First-principles data

In the lab, SbIn (cubic, F-43m) shows a density of 5.78 g/cm³. We ran PBEsol on SbIn (C2/m, #12) and found that its density is 7.512 g/cm³, its mean distance to the nearest neighbour is 3.208 Å, its lattice constant a is 5.083 Å, its lattice constant b is 3.915 Å, its lattice constant c is 5.273 Å and its β of the conventional cell is 94.64 °. When AlYScN3 (P3m1, #156) is calculated with PBE, the density is 4.858 g/cm³, the mean distance to the nearest neighbour is 2.230 Å, the lattice constant a is 3.209 Å, the lattice constant c is 7.774 Å and the mean distance from the Y site to its 6 nearest neighbours is 2.361 Å.